YHfCo2 (space group P4/mmm) by DFT (r2SCAN) -> lightness (L*) 74, a* -1, b* 1, C*ab 1
Fe2Pd9Zn (space group P4/mmm) by DFT (r2SCAN) -> ρλ along the worst axis 13.9 ×10⁻¹⁶ Ω m², degree of transport spin polarisation 41 %
Ca5YIn6 (space group Immm) by DFT (r2SCAN) -> volume-normalised absorption cross-section of a small spherical particle in water over 400–700 nm 19 μm²/μm³, volume-normalised absorption cross-section of a small spherical particle in water over 700–1350 nm 6.8 μm²/μm³
FH3KO4P (space group P2_1/c) by DFT (r2SCAN) -> 2p orbital population per O atom (occupied states) 5.0, centroid of the occupied O 2p PDOS (E_VBM = 0) -2.53 eV, 2p orbital population per F atom (occupied states) 5.7, centroid of the occupied F 2p PDOS (E_VBM = 0) -2.55 eV
CuNiO8S2 (space group P2_1/c) by r²SCAN+U -> energy above the ground-state hull 0.0 meV per atom, mass density 3.86 g/cm3
CuNi3Pt (space group C2/m) by DFT (r2SCAN) -> magnetisation μ0M 0.43 T, spin polarisation at the Fermi level -64 %
Hf2La2O5S2 (space group I4/mmm) by DFT (r2SCAN) -> electric field gradient Vzz at La 2.72 ×10²¹ V/m², electric field gradient asymmetry η at the lanthanum nucleus 0.00, modulus of the lanthanum nuclear quadrupole coupling e²Qq/h 13.5 MHz, La NQR frequency ν_NQR (highest line) 2.90 MHz, electric field gradient Vzz at Hf 11.4 ×10²¹ V/m², electric field gradient asymmetry η at the hafnium nucleus 0.00
Ca2HfN4Sn (space group P2/m) by DFT (r2SCAN) -> Hf–N nearest-neighbor distance 2.23 Å, Sn–N nearest-neighbor distance 2.24 Å, Ca–N nearest-neighbor distance 2.44 Å